[r²SCAN] delta-Pd2Al3 [P-3m1], +1% biaxial strain in the (11-20) plane: DOS within ~0.2 eV of E_F = 0.217 states/eV per atom, strain energy E_s = 2.480 meV per atom, avg. in-plane stress (+ = tension) = 2.500 GPa
[GGA-PBEsol] WPtAl2 [P4/mmm, No. 123]: DOS within ~0.2 eV of E_F = 0.475 states/eV per atom, average band velocity magnitude at E_F = 6.351 10⁵ m/s, G_H = 86.54 GPa, modulus of elasticity (Hill average) = 227.4 GPa, elastic tensor component C11 = 338.8 GPa, elastic tensor component C12 = 86.50 GPa
[DFT-LDA] HfRuNiZn [Pmmm, No. 47]: DOS within ~0.2 eV of E_F = 0.185 states/eV per atom, average band velocity magnitude at E_F = 4.674 10⁵ m/s
[r2SCAN+rVV10] Nb2NiAl3 [R-3m]: DOS within ~0.2 eV of E_F = 0.561 states/eV per atom
[WC+SOC] LaRhP [P-6m2, No. 187]: DOS within ~0.2 eV of E_F = 0.683 states/eV per atom, average band velocity magnitude at E_F = 4.034 10⁵ m/s
[HSE] Ir5Al4Ge [P4/mmm, No. 123] (remark: doubtful): DOS within ~0.2 eV of E_F = 0.187 states/eV per atom
[optB88-vdW] anti-CdCl2-type Y2C, -0.8% biaxial strain in the (0001) plane: DOS within ~0.2 eV of E_F = 0.899 states/eV per atom, average band velocity magnitude at E_F = 2.266 10⁵ m/s, strain energy E_s = 1.773 meV per atom, avg. in-plane stress (+ = tension) = -1.522 GPa
[HSEsol] WRuRhPt [Pmmm, No. 47]: DOS within ~0.2 eV of E_F = 0.555 states/eV per atom, average band velocity magnitude at E_F = 4.836 10⁵ m/s
[r²SCAN] SrAg2P2 [I4/mmm, No. 139]: DOS within ~0.2 eV of E_F = 0.306 states/eV per atom, polarization-averaged intraband plasma energy = 2.558 eV, intraband plasma frequency ω_p (E ∥ ab) = 2.193 eV, c-axis unscreened plasma energy = 3.165 eV, bulk resistivity × MFP, directional mean = 34.73 10⁻¹⁶ Ω m², (ρλ)_ab = 52.70 10⁻¹⁶ Ω m²
[rMS-RPBEl] Si5CGe4 [I-4m2]: DOS within ~0.2 eV of E_F = 0.033 states/eV per atom
[vdW-DF3-opt1] Nb3Mo3RuIr [Pmm2]: DOS within ~0.2 eV of E_F = 1.007 states/eV per atom
[r2SCAN+rVV10] W2Al [P-3m1, No. 164]: DOS within ~0.2 eV of E_F = 0.465 states/eV per atom, average band velocity magnitude at E_F = 6.280 10⁵ m/s